First-principles data

GGA-PBEsol run on Heusler MnCo2Si, (1 1 0) surface plane, film 7.9 angstroms in thickness finished: γ_surf = 2.49 J/m^2
GGA-PBEsol run on BeFeCoSi (F-43m, #216), (1 1 0) surface plane, film 3.8 angstroms in thickness (remark: doubtful) finished: γ_surf = 3.02 J/m^2
Stillinger-Weber (force field) run on CdHgSTe (R3m, #160), (11-20) surface plane, film 8.9 angstroms in thickness finished: γ_surf = 0.55 J/m^2
GGA-PBEsol run on BaSi2 (P6/mmm, #191), (11-20) surface plane, film 10.3 angstroms in thickness finished: γ_surf = 0.49 J/m^2